Calculated properties

[r2SCAN] amorphous InGaZnO_x (In/Ga/Zn molar ratio 2/3/1), O atom (bonded to 3 In; 2.75 Å from the defect) at interstitial H (charge -1; as H on metal; nearest metals Zn at 1.7 Å, Zn at 2.0 Å, In at 2.4 Å, In at 2.8 Å and Ga at 3.6 Å) (remark: not checked against measurements; a learned potential made the glass; usually not the lowest form at this charge; includes a lasting rearrangement of the glass; without the cell's charged background, about 0.2 eV higher per unit of positive charge; with the core hole its sign may differ): initial-state O 1s core-level binding energy shift relative to the O average in the defect-free film = -0.51 eV, initial-state ΔBE(O 1s) vs. the same atom without the defect = 0.11 eV
[r²SCAN+rVV10] layered hexagonal (held flat) AlN with C on 2.08% of the anion sites and O on 2.08% of the anion sites, variable-cell relaxation to zero stress, Al48CN46O supercell: ECN(Al) = 4.7, mean interatomic distance from Al to its bonded neighbors = 1.944 Å, ECN(N) = 4.7, mean interatomic distance from N to its bonded neighbors = 1.944 Å, ECN(C) = 5.0, mean interatomic distance from C to its bonded neighbors = 1.922 Å
[PBEsol ΔSCF on r²SCAN+rVV10 geometries] α-cristobalite SiO2(101) with 4.9 Q³ silanols/nm², O atom (in C4H10AlO3; bonded to O and C) of the adsorbed product of the step O-AlEt2* + O3 → O-AlEt(OOOEt)* (earlier: AlEt3 monomer binds at O-H and loses Et as C2H6), adsorption density 0.61 nm⁻² (remark: its lab check passed, but had no case like this; the product may have lower forms): O 1s core ionization energy (relative to the vacuum level of the surface with no adsorbate, calibrated using one experimental peak) = 538.78 eV, XPS chemical shift of O 1s from the substrate component = 0.84 eV
[r2SCAN] amorphous In-Zn oxide (In:Zn = 1:2), O atom (bonded to 1 In and 3 Zn; 2.91 Å from the defect) at an O vacancy holding one H (charge +1; as H on metal; the missing O was bonded to 3 In and 2 Zn; nearest metals Zn at 1.9 Å, In at 2.1 Å, In at 2.5 Å, In at 2.7 Å and Zn at 2.7 Å) (remark: such values missed their lab check; a learned potential made the glass): ¹⁷O quadrupole coupling C_Q (eQV_zz/h) = -1.48 MHz, quadrupole asymmetry parameter η = 0.55
[r²SCAN+rVV10] antipolar orthorhombic (Pbca) ZrO2 with La on 12.5% of the cation sites and Mo on 6.25% of the cation sites, stress-free, one quasi-random Zr26La4Mo2O64 cell (remark: not checked against measurements): energy relative to the polar orthorhombic Pca2_1 phase = 2.9 meV per formula unit
[HSE06-D3(BJ)//r²SCAN+rVV10] hydroxylated bixbyite In2O3(111), with 3.4 bridging OH per nm², reaction OH* + H2S → SH* + H2O (surface group's replacement), 1.78 nm² cell (remark: not checked against measurements): adsorption energy prior to reaction, negative for binding = -0.63 eV
[B3LYP-D4/C-PCM] the aqueous cleavage of the Si-C bond of SiF3-C2H5 (a cluster model of a low-k film, as made or after a plasma) by HF2⁻, 3 further explicit waters, etchant at 1 mol/L, associative path (remark: this method missed its lab check): ΔG at 25 °C from the lower to the upper of the two points defining the ωB97M-V barrier = 139.7 kJ mol⁻¹
[r²SCAN+rVV10//rev-vdW-DF2] SiH2I2(ad) → SiH2I(ad) + I(ad) on Ni/Si-terminated NiSi(111) precovered with 6.9 × 10¹⁴ Cl atoms/cm², cell cross-section 1.16 nm^2 (remark: the same calculation in rev-vdW-DF2 missed its lab check on clean surfaces' barriers; it may split as it lands; the barrier may be too low, as DFT didn't follow the whole path): energy barrier for the surface reaction from the adsorbed initial state = 1.30 eV
[r²SCAN+rVV10//rev-vdW-DF2] reaction of Al(CH3CH(CH2)CH3)2* with TiI4* to form Al(CH3CH(CH2)CH3)2I* and TiI3* on Al-terminated Al3Ti(110) (remark: this method puts whole depositions too far uphill; may include the slab's own magnetism): reaction energy at infinite separation of the adsorbed species = 0.05 eV
[rev-vdW-DF2] Al/Ru-terminated RuAl(110) with adsorbed CH3C(CH3)CH3 (remark: some starts fell apart, so it may be short-lived): smallest bond length between C of the adsorbate and Ru of the surface = 2.24 Å, smallest bond length between H of the adsorbate and Ru of the surface = 1.79 Å, maximum C-C bond length within the adsorbate = 1.53 Å, C–H bond distance in the adsorbate = 1.25 Å
[LAK on r²SCAN geometries] amorphous indium zinc oxide with an atomic In:Zn ratio of 5:1, O atom (bonded to 4 In at 2.14 to 2.30 Å), defect-free, melt-quenched sample 6 (remark: such values missed their lab check; a learned potential made the glass): ¹⁷O quadrupole coupling C_Q (eQV_zz/h) = 1.26 MHz
[ωB97M-V//r²SCAN+rVV10 with a CCSD(T) cluster correction] 4H-SiC(0001) with all other sites capped by H, reaction H(g) + SiH2Cl* → SiH2* + HCl(g) (abstraction by a radical) at a surface Si atom, H adsorbed on a neighbouring Si atom, 0.98 nm² slab cell (remark: not checked against measurements): adsorption energy prior to reaction, negative for binding = 0.00 eV, energy of the separated products relative to the separated reactants = -0.15 eV, reaction energy to the adsorbed product state, referenced to the separated reactants, before desorption = -0.28 eV, desorption energy of the gaseous product = 0.12 eV
[DD-RSH-CAM] 2H-MoTe2 in P6_3/mmc, no. 194, N interstitial (remark: a lower state may be missing; this method missed its lab check on levels): ZPL of the conduction-band-to-defect transition (initial charge state +1) = 0.79 eV, reorganization energy for electron capture by the q = +1 defect = 0.05 eV, peak emission energy Eem for electron capture at charge +1 (if radiative) = 0.73 eV, emission FWHM at 300 K for electron capture in charge state +1 = 0.12 eV
[HSE06 (partly with r²SCAN force constants) + T-matrix] ZnInGaO4 in R3m, Al on Ga's site, ordered model, neutral (remark: not checked against measurements; the real, disordered material conducts heat much less well): lowest resonance frequency of phonon scattering from scattering phase shifts, sharp and broad resonances alike = 5.0 THz
[PBEsol ΔSCF on r²SCAN+rVV10 geometries] clean m-HfO2(-111), C atom (bonded to 3 H and N, and to Hf of the surface) of intact adsorbed ZrCp(NMe2)3, adsorption density 0.76 nm⁻² (remark: its lab check passed, but had no case like this): C 1s core ionization energy (relative to the vacuum level of the surface with no adsorbate, calibrated using one experimental peak) = 290.87 eV
[r²SCAN+rVV10] freestanding Hf0.5Zr0.5O2 membrane with (001) faces and 6 cation layers, derived from the monoclinic P21/c polymorph, Hf and Zr in alternate planes, 2×1 cell, bare, doped with 1 N for O and 1 F for O per 53 Å² cell, dopants in the middle layers (remark: not checked against measurements; its sign can depend on which middle layer the dopants took): ΔE_vac(doped) − ΔE_vac(undoped), both taken as the originally higher-E_vac face minus the originally lower one = 0.42 eV